{"formula": "Mg2SSe", "sg": "P3m1, no. 156", "case": "pressurized to 6 GPa", "xc": "revPBE+D3(BJ)", "calculated energy band gap [eV]": 3.35}
{"formula": "chlorargyrite (silver chloride)", "xc": "GW (G0W0@PBE)", "calculated energy band gap [eV]": 2.37, "measured": "band gap = 3.2 eV (298 K)"}